Computed values

DFT (LDA) predicts that RbAgF3 (Pm-3m, #221) (I4/mcm before relaxation) has a ΔH_f of -2.0 eV atom⁻¹.
rev-vdW-DF2 predicts that ordered Ge0.5Sn0.5F2 (P4/nmm, #129) has a density ρ of 4.859 g/cm3, a mean nearest-neighbor separation of 2.181 angstrom, an a of 4.396 angstrom, a lattice constant c of 9.456 angstrom and an average distance from the Ge site to its 4 nearest neighbors of 2.232 angstrom.
rSCAN gives TiN (Fm-3m, #225) (cell parameters taken from ScN) a net spin moment of 0.0 μ_B/atom.
DFT-r2SCAN gives Sr2MoCrO6 (P4/mmm, #123) ((001) biaxial strain, ε = +2%) (remark: not the ground state) a net spin moment of 0.3 μ_B/atom.
MACE-MPA-0 (machine-learned potential) predicts that RhNiAl2 (P4/mmm, #123) has a G_VRH of 86.67 GPa, a Hill-averaged Young's modulus of 224.4 GPa, a C11 of 263.8 GPa, a C12 of 142.8 GPa, a C13 of 140.1 GPa and a C33 of 265.1 GPa.
DFT-PBEsol gives ordered Hf0.25Ti0.75O2 (C2/m, #12) (strained +0.75% in shear between [100] and [010]) (remark: doubtful) an electron band mass of 0.91 m₀.
DFT-PBE gives Sc2InHf2N5 (R-3m, #166) an a of 3.236 angstrom, a lattice constant c of 43.41 angstrom, a density ρ of 7.992 g/cm3, a mean nearest-neighbor separation of 2.270 angstrom, a minimum first-shell coordination distance d_min of Hf of 2.103 angstrom and a longest Hf bond length in the first coordination shell of 2.349 angstrom.
PET-MAD-S 1.6 (machine-learned potential) gives Pd4Al3Sn (R3, #146) a cell volume per atom of 15 Å3/atom.
DFT-PBE predicts that TiSiC2 (P3m1, #156) (P = 9 GPa) has a cell volume per atom of 11 Å3/atom.
DFT-PBE predicts that AuInSSe (I212121, #24) has a density ρ of 6.599 g/cm3, a mean nearest-neighbor separation of 2.529 angstrom, an a of 5.959 angstrom, a b-axis lattice constant of 5.984 angstrom, a lattice constant c of 11.93 angstrom and an average distance from the Au site to its 4 nearest neighbors of 2.590 angstrom.
PET-OMat-S (machine-learned potential) gives Pt4Ni2Ge3 (Amm2, #38) (-1% uniaxial deformation along [001]) a cell volume per atom of 15 Å3/atom.
DFT-r2SCAN predicts that Pd5InP (P4/mmm, #123) (remark: doubtful: it includes the strain energy of another functional's geometry) has a ΔH_f of -0.6 eV atom⁻¹.
CHGNet 0.3.0+D3(BJ) (machine-learned potential) predicts that GaAl2PAs2 (P3m1, #156) ((0001) biaxial strain, ε = +2.25%) has a cell volume per atom of 22 Å3/atom.
PET-MAD-S 1.6+D3(BJ) (machine-learned potential) gives MgZn5S6 (Cm) (+3% uniaxial strain along [001]) a cell volume per atom of 20 Å3/atom.
DFT (LDA) gives GaSc3AlN5 (Cm) (remark: doubtful: it includes the strain energy of another functional's geometry) a ΔH_f of -1.7 eV atom⁻¹.
revPBE gives RbInZr2O6 (I-42m, #121) (P = 4 GPa) a cell volume per atom of 14 Å3/atom.
DFT-r2SCAN gives Pb3SSe2 (Immm) an a of 4.318 angstrom, a b-axis lattice constant of 6.116 angstrom, a lattice constant c of 12.96 angstrom, a density ρ of 7.874 g/cm3 and a mean nearest-neighbor separation of 3.029 angstrom.
r2SCAN+rVV10 gives Si2C3 (R3m) (at 6 GPa) a cell volume per atom of 9 Å3/atom.
DFT-PBE predicts that Ag2TeO3 (C2/m, #12) has an electron band mass of 0.84 m₀.
PET-OMat-S (machine-learned potential) predicts that TiPt3Al2 (P-3m1) has a ΔH_f of -0.9 eV atom⁻¹.
DFT-PBEsol gives Hf2SnSiO8 (I-4m2) (+2% biaxial strain in the (001) plane) a cell volume per atom of 12 Å3/atom.
MACE-MPA-0 (machine-learned potential) gives KScZr2O6 (Amm2, #38) a cell volume per atom of 15 Å3/atom.
DFT-PBE predicts that In2AlAsSb2 (C2/m) has a DOS near E_F (about ±0.4 eV) of 0.349 states/eV per atom.
DFT-PBEsol gives KLaTi2O6 (P4/mmm, #123) ((001) biaxial strain, ε = -2.4%) (remark: without LO-TO splitting) a top zone-centre optical mode of 709 cm-1.